## dissociation of adsorbed CH$_3$C(C)CH$_2$ into adsorbed CH$_3$C(C)CH and H on Mo(110)
rev-vdW-DF2 results
C-H distance in the transition state (breaking bond): 1.54 Å
magnitude of the transition state's imaginary frequency (rigid slab): 1076 cm-1
net Bader charge on the adsorbate in the transition state: -1.43 e
zero-point correction to the forward barrier: -0.15 eV

## indium-doped silicon (Fd-3m) with a substitutional dopant concentration of 9.2×10²⁰ cm⁻³ (1.85 at.%), periodic neutral impurities, r2SCAN lattice of the undoped host, spin-orbit coupling neglected
DFT-r2SCAN results
remark: the same calculation in HSE06 missed its lab check
theoretical change in the band gap (undoped host with as many holes in jellium): 0.019 eV
optical effective mass (undoped host with as many holes in jellium): 0.373 m_e
unscreened plasma energy (undoped host with as many holes in jellium): 1.84 eV

## a-SiO$_2$ (4.1 OH/nm²), reaction O-H* + HfI4 → O-HfI3* + HI at a full inhibitor layer of trimethoxy(propyl)silane (bound by Si(nPr)(OMe)3 + H* → SiC5H13O2* + CH4O; 2.8 per nm²), in-plane cell area 1.45 nm²
HSE06-D3(BJ)//r2SCAN+rVV10 results
remark: not checked against measurements; one patch of a glass that a learned potential made; the slab has a lower form
transition-state energy (relative to the separated reactants): 1.09 eV
activation barrier (from the adsorbed state): 1.77 eV
shift of the transition-state energy by the inhibitor (inhibited less uninhibited surface, each at its best site): 2.03 eV
reaction energy (from the separated reactants to the adsorbed products): 1.08 eV
reaction energy (from the separated reactants to the separated products): 0.59 eV

## perovskite CaTiO3, (110) film at -2% biaxial strain, space group Pnma, pseudocubic axes a ≤ b
PBEsol on r2SCAN+rVV10 geometries results
remark: not checked against measurements
mean Born effective charge of Ca along a: 2.44 e
mean Born effective charge of Ca along b: 2.44 e
mean Born effective charge of Ca along c: 2.39 e
mean Born effective charge of Ti along a: 6.88 e
mean Born effective charge of Ti along b: 6.88 e
mean Born effective charge of Ti along c: 7.12 e